Simulation summary

| formula | space group | theory | result |
|---|---|---|---|
| Ba2Au4InSi3 | P-4m2 | PET-OMat-S (machine-learned potential) | elastic stiffness coefficient c44 33.06 GPa; Poisson's ratio ν_H in the Hill approximation 0.361; longitudinal wave speed c_L in a polycrystal 3.326 km/s; shear sound speed (polycrystalline) 1.549 km/s; Debye temperature Θ_D from the average sound velocity 182.6 K |
| V5C6 | Cmmm | DFT (PBEsol) | formation energy 0.13 eV per atom |